Calculated properties

compound; symmetry; case; functional; remark; result
HfNbWC2; R3m; -; DFT-HSE06; -; electronic density of states near the Fermi level (within about 0.2 eV) 0.220 states/eV per atom
CsRbHfCl6; F-43m; -; DFT-r2SCAN; doubtful; hole eff. mass (directional harmonic avg.) 1.873 m_e
3R-WS2; R3m; +2.4% shear strain between [11-20] and [1-100]; r2SCAN+D3(BJ); -; lowest Γ-point phonon frequency excluding acoustic modes (imaginary reported as negative) 297.8 cm⁻¹
Sr2PbO4-type Cd2SnO4; -; -; DFT-r2SCAN; -; lowest Γ-point phonon frequency excluding acoustic modes (imaginary reported as negative) 76.91 cm⁻¹
ordered Mg0.5Zn0.5Se; P-4m2; at 3 gigapascals; DFT-r2SCAN; -; volume 23.3 Å³/atom
ordered Zr0.5Ti0.5Au4; P4/m; -; DFT-HSE06; -; lowest Γ-point phonon frequency excluding acoustic modes (imaginary reported as negative) 53.93 cm⁻¹
Zr2Sn3S10; P-3m1; -; DFT (LDA); -; heat of formation -1.13 eV atom⁻¹
cubic CsPbCl3; Pm-3m; -; DFT-r2SCAN; -; lowest Γ-point phonon frequency excluding acoustic modes (imaginary reported as negative) 12.29 cm⁻¹